r²SCAN gives LaAuOS in Cmme, orthorhombic an atomic volume of 19 Å3/atom.